Computed values

Within PBEsol+DMFT, tetragonal Fe4CoAl5 (space group P4/mmm) is found to have a long-time d-shell moment in the paramagnet (maximum over sites) of 0.607 μ_B, a maximum equal-time d-shell moment of 1.733 μ_B and a mass enhancement m*/m of 1.694.
Within PBEsol+DMFT, cubic Cs2NaCoC6N6 (space group Fm-3m) is found to have a long-time d-shell moment in the paramagnet (maximum over sites) of 0.000 μ_B and a maximum equal-time d-shell moment of 1.253 μ_B.
Within PBEsol+DMFT, rhombohedral Mo2Co3 (space group R-3m) (lattice parameters set to Fe2Co3 values) is found to have a long-time d-shell moment in the paramagnet (maximum over sites) of 0.666 μ_B, a maximum equal-time d-shell moment of 1.748 μ_B and a mass enhancement m*/m of 1.679.
orthorhombic NiSe2 (space group Pbca) was studied in PBEsol+DMFT, where its long-time d-shell moment in the paramagnet (maximum over sites) equals 0.229 μ_B, its maximum equal-time d-shell moment equals 1.080 μ_B and its mass enhancement m*/m equals 1.433.
rhombohedral CoPd2Pt4 (space group R3m) was studied in PBEsol+DMFT, where its long-time d-shell moment in the paramagnet (maximum over sites) equals 1.563 μ_B, its maximum equal-time d-shell moment equals 1.924 μ_B and its mass enhancement m*/m equals 2.078.
FeZn6 (space group Fm-3m) was studied in PBEsol+DMFT, where its long-time d-shell moment in the paramagnet (maximum over sites) equals 0.468 μ_B, its maximum equal-time d-shell moment equals 1.726 μ_B and its mass enhancement m*/m equals 1.392.
Within PBEsol+DMFT, trigonal CsPdO6Cl (space group P312) is found to have a long-time d-shell moment in the paramagnet (maximum over sites) of 0.000 μ_B and a maximum equal-time d-shell moment of 1.118 μ_B.
Within PBEsol+DMFT, tetragonal MnIrCoAl (space group P4/nmm) is found to have a long-time d-shell moment in the paramagnet (maximum over sites) of 3.612 μ_B and a maximum equal-time d-shell moment of 3.770 μ_B.
Within PBEsol+DMFT, cubic MoMnAs (space group P-43m) is found to have a long-time d-shell moment in the paramagnet (maximum over sites) of 0.127 μ_B, a maximum equal-time d-shell moment of 1.936 μ_B and a mass enhancement m*/m of 1.230.
Within PBEsol+DMFT, orthorhombic FeCu2 (space group Fmmm) ((001) plane strained biaxially by +0.75%) (remark: not the ground state) is found to have a long-time d-shell moment in the paramagnet (maximum over sites) of 2.076 μ_B and a maximum equal-time d-shell moment of 2.465 μ_B.
Within PBEsol+DMFT, Fe4GaAlN2 (space group P-6m2) is found to have a long-time d-shell moment in the paramagnet (maximum over sites) of 0.503 μ_B, a maximum equal-time d-shell moment of 1.831 μ_B and a mass enhancement m*/m of 1.693.
Within PBEsol+DMFT, orthorhombic Fe4CoMn3B4 (space group Amm2) is found to have a long-time d-shell moment in the paramagnet (maximum over sites) of 1.492 μ_B, a maximum equal-time d-shell moment of 2.443 μ_B and a mass enhancement m*/m of 2.570.
tetragonal RuCo5Al4 (space group P4/mmm) (P = 5 GPa) was studied in PBEsol+DMFT, where its long-time d-shell moment in the paramagnet (maximum over sites) equals 0.458 μ_B, its maximum equal-time d-shell moment equals 1.597 μ_B and its mass enhancement m*/m equals 1.610.
Mn2Cu3Al (space group P4mm) was studied in PBEsol+DMFT, where its long-time d-shell moment in the paramagnet (maximum over sites) equals 3.462 μ_B and its maximum equal-time d-shell moment equals 3.619 μ_B.
Within PBEsol+DMFT, CaRhFeP2 (space group I-4m2) is found to have a long-time d-shell moment in the paramagnet (maximum over sites) of 0.414 μ_B, a maximum equal-time d-shell moment of 1.740 μ_B and a mass enhancement m*/m of 1.351.
hexagonal NbCo2 (space group P63/mmc) was studied in PBEsol+DMFT, where its long-time d-shell moment in the paramagnet (maximum over sites) equals 0.318 μ_B, its maximum equal-time d-shell moment equals 1.753 μ_B and its mass enhancement m*/m equals 1.415.